Computed values

| Formula | Symmetry | Case | Functional | Remark | Result |
|---|---|---|---|---|---|
| rhombohedral Ti3NbFe8 | R3m, #160 | - | r2SCAN + SOC | - | orbital moments (spins along c, Nb) -0.006 μB |
| monoclinic potassium pyruvate | P21/c, #14 | hole carriers | r2SCAN + SOC | The holes are so heavy that they may hop rather than move in bands, which the calculation assumes | Seebeck coefficient at 300 K (doping 1e+18 per cm³) 774 μV/K; Seebeck coefficient at 300 K (doping 1e+19 per cm³) 575 μV/K; Seebeck coefficient at 300 K (doping 1e+20 per cm³) 377 μV/K; Seebeck coefficient at 300 K (doping 1e+21 per cm³) 176 μV/K |
| tetragonal plutonium monoantimonide | P4/mmm, #123 | - | r2SCAN+rVV10 | - | plasma frequency 3.99 eV; rms Fermi velocity 3.96 ×10⁵ m/s; resistivity times mean free path 18.7 ×10⁻¹⁶ Ω m²; lowest plasma frequency 1.74 eV; highest plasma frequency 6.46 eV; resistivity times mean free path along best axis 10.3 ×10⁻¹⁶ Ω m² |
| antiperovskite Sm3TlC | - | hole carriers | HSE06 | - | Seebeck coefficient at 900 K (doping 1e+18 per cm³) 23 μV/K; Seebeck coefficient at 900 K (doping 1e+19 per cm³) 25 μV/K; Seebeck coefficient at 900 K (doping 1e+20 per cm³) 50 μV/K; Seebeck coefficient at 900 K (doping 1e+21 per cm³) 137 μV/K |
| monoclinic Pu2Br2F3 | C2/m, #12 | - | r2SCAN shifted to the HSE06 gap | - | direct absorption at 589 nm 8.1 per μm |
| Sr0.7Al0.3O0.99N0.11 on top of Ge | - | - | r2SCAN | a learned potential made the glass; this method failed its lab check | insulator density 4.067 g/cm³; insulator's optical permittivity 3.266 |
| tetragonal Ni4RhPt | P4/mmm, #123 | - | r2SCAN + SOC | - | orbital moments (spins along c, Rh) 0.065 μB; orbital moments (spins along c, Pt) 0.076 μB; orbital moments (spins along a, Rh) 0.068 μB |
| cubic CuMnFe4O8 | F-43m, #216 | - | r2SCAN+U | - | band centre from the Fermi level (filled shells, O 2p) -3.66 eV |
| triclinic Al17O21N3 | P1, #1 | N_O defect, 1a site, fractional coordinates 0.15, 0.9, 0.17, growth limit where the defect forms most readily | r2SCAN with HSE06 band edges | further charges may be stable | formation energy with Fermi level at valence band top (charge 0) 2.14 eV |
| Ba5In2Ga | Pbam | - | r2SCAN | - | field gradient Vzz (In) -10.3 ×10²¹ V/m²; field gradient's asymmetry (In) 0.11; quadrupole coupling size (In) 192 MHz; highest NQR line (In) 32.0 MHz; field gradient Vzz (Ga) 4.02 ×10²¹ V/m²; field gradient's asymmetry (Ga) 0.64 |
| orthorhombic tetraindium tritelluride | Pnnm, #58 | hole carriers | r2SCAN + SOC | The undoped crystal's own electrons and holes change the coefficient by 10 μV/K or more up to 10¹⁸ per cm³ at 600 K and up to 10¹⁹ at 900 K, and the second set's often at heavier doping and lower temperature too. Those values, of which some even have their sign reversed, hang on the gap, and on giving electrons and holes the same relaxation time. r2SCAN usually makes a gap too narrow. HSE06 gives these bands a gap of 0.44 eV | Seebeck coefficient at 300 K (doping 1e+21 per cm³) 8 μV/K |
| monoclinic LaTaN3 | Cm, #8 | - | r2SCAN | - | rms displacement at 298 K (La, a) 0.066 Å; rms displacement at 298 K (La, b) 0.066 Å; rms displacement at 298 K (La, c) 0.077 Å; rms displacement at 298 K (Ta, a) 0.060 Å; rms displacement at 298 K (Ta, b) 0.052 Å; rms displacement at 298 K (Ta, c) 0.063 Å |
| trigonal PbBi4Te7 | P-3m1, #164 | n-type carriers | HSE06 + SOC | - | highest power factor over relaxation time (with a coefficient of at least 100 microvolt per K, 600 K) 6.3 ×10¹⁰ W/(m K² s) |
| tetragonal Ba3Bi2O6 | I4/mmm, #139 | - | r2SCAN + SOC | The undoped crystal's own electrons and holes change the coefficient by 10 μV/K or more up to 10¹⁸ per cm³ at 600 K and up to 10¹⁹ at 900 K, and the second set's often at heavier doping and lower temperature too. Those values hang on the gap, and on giving electrons and holes the same relaxation time. r2SCAN usually makes a gap too narrow. HSE06 gives these bands a gap of 1.00 eV | undoped conductivity over relaxation time (300 K) 1.6e-05 ×10¹⁸ per Ω m s |
| cubic Mg7Ti | Fm-3m, #225 | - | r2SCAN + SOC | - | magnetic anisotropy constant 0.0005 MJ/m³; magnetic anisotropy energy 0.0005 meV per magnetic atom |
| monoclinic Ca2Yb(BO3)2 | C2/m, #12 | - | r2SCAN | - | electrons per atom (filled shells, Yb 4f) 13.8 |